1. thermal ALD of Mo on Mo(111) from MoOCl4, then O2, doses: 10 Pa for 2 s then 100 Pa for 10 s, with 5 s purges: a mean-field microkinetic model on rev-vdW-DF2 (worse than guessing on published processes) (remark: this model missed its lab check; a real surface may go on oxidising; saturation is unsure, as dense layers rebuild the surface; no growth of Mo, with solid MoO2 favoured; that may be false, as this functional puts deposition too far uphill) net Mo growth per cycle (400 °C) -0.014 atoms/nm²
2. thermal ALD cycle MoI4 → purge → Si2Cl6 → purge → H2 → purge for Mo5Si3 on the Si-terminated (110) surface of Mo5Si3, doses: 10 Pa for 2 s then 100 Pa for 10 s then 100 Pa for 10 s, with 5 s purges: a mean-field microkinetic model on RPBE//rev-vdW-DF2 (worse than guessing on published processes) (remark: this model missed its lab check; growth from the precursor alone may be false; no growth of Mo5Si3; that may be false, as this functional puts deposition too far uphill) net Mo growth per cycle (100 °C) 0.00 atoms/nm², net Si growth per cycle (100 °C) 0.00 atoms/nm², net Mo growth per cycle (200 °C) 0.00 atoms/nm², net Si growth per cycle (200 °C) 0.00 atoms/nm², net Mo growth per cycle (300 °C) 0.019 atoms/nm², net Si growth per cycle (300 °C) 0.00 atoms/nm²
3. MoF6/N2H4 thermal ALD of Mo2N on Mo/N-terminated β-Mo2N(001), doses: 10 Pa for 2 s then 100 Pa for 10 s, with 5 s purges: a mean-field microkinetic model on r²SCAN+rVV10//rev-vdW-DF2 (worse than guessing on published processes) (remark: this model missed its lab check; the model lacks some of a nitride's states, so a lack of growth may be false; saturation is unsure, as dense layers rebuild the surface; no growth of Mo2N, with solid MoF3 favoured; that may be false, as this functional puts deposition too far uphill) net Mo growth per cycle (200 °C) 0.00 atoms/nm², net N growth per cycle (200 °C) 0.00 atoms/nm²
4. thermal atomic layer deposition of MoSi2 on the Si-terminated (10-11) surface of hexagonal MoSi2 using MoOCl4 followed by SiH3N(CH3)2, doses: 10 Pa for 2 s then 100 Pa for 10 s, with 5 s purges: a mean-field microkinetic model on r²SCAN+rVV10//rev-vdW-DF2 (worse than guessing on published processes) (remark: this model missed its lab check; some by-products' volatility is assumed; saturation is unsure, as dense layers rebuild the surface; no growth of MoSi2, with solid SiO2 favoured; that may be false, as this functional puts deposition too far uphill; not yet steady) net Mo growth per cycle (300 °C) 0.00 atoms/nm², net Si growth per cycle (300 °C) -0.12 atoms/nm²